Computed values

Crystal & Space group & Case & Theory & Remark & Result \\
\hline
Mo4Ru3Co & I4/mmm & - & PBEsol+DMFT & - & largest lasting moment of a d shell in the paramagnet 0.299 μB; largest instantaneous moment of a d shell 1.765 μB; mass enhancement of the quasiparticles 1.239 \\
FeSiAl & I4mm & - & PET-OMat-S (machine-learned potential) & - & bulk modulus 135 GPa \\
CaSb & P63/mmc & under biaxial strain of +1.5% in the (0001) plane & HSE06 hybrid DFT & - & mean in-plane stress, positive in tension 1.257 GPa \\
V3Pt5 & P4/mmm & - & vdW-DF3-opt1 & - & computed band gap 0.00 eV \\
Cd2TaN3 & C2/m & +0.8% uniaxial strain parallel to [100] & r2SCAN meta-GGA & doubtful & electron effective mass 0.30 m_e \\
HfCSi2O8 & P3 & - & DFT (PBEsol) & - & hole mass (harmonic mean over directions) 2.531 m_e \\
Ti3W & Immm & - & rev-vdW-DF2 & - & density of states within about 0.2 eV of the Fermi level 1.389 states/eV per atom; mean Fermi velocity 2.661 10⁵ m/s \\
RbLiPb2S3 & Cm & - & HSE12s+SOC & - & electron effective mass 0.69 m_e \\
GeSn2Zn3O6 & P4mm & at a pressure of 3 GPa & rev-vdW-DF2 & doubtful & hole mass (harmonic mean over directions) 0.979 m_e \\
ScAl6BAs8 & P3m1 & - & HISS+SOC & - & computed band gap 0.98 eV \\
Zn3CrO6 & R3 & - & DFT (PBEsol) & - & volume 10.7 Å³/atom \\
AgInGa5 & P4/mmm & - & DFT (PBEsol) & - & lowest optical phonon at the zone centre (negative if imaginary) 31.15 cm⁻¹ \\